Computed values

* initially bare Cu(110), then modified (added Br: 5.6 per nm²), recoil ejection of Br from the surface, kick along the outward normal to the Br atom, which has 2 Br-Cu bonds to the surface and is outermost, 0.72 nm² cell at 0 K, one trajectory after a recoil of 3.989 eV: r2SCAN molecular dynamics potential energy change at 17.16 fs 0.67 eV, potential energy change at 37.75 fs 1.64 eV, potential energy change at 62.96 fs 2.42 eV, potential energy change at 88.48 fs 2.88 eV, potential energy change at 123.79 fs 3.16 eV